Simulation summary

compound	symmetry	theory	ε1 at 633 nm	imaginary dielectric function ε2(633 nm)
DyNiGa2	Cmcm	DFT (r2SCAN)	-6.3	23
MgZrZn	I4mm	DFT (r2SCAN)	-2.3	18
PrZnGa	P63/mmc	DFT (r2SCAN)	-0.07	13
Ba3Ca2Sb4	C2/m	r2SCAN+rVV10	15	5.2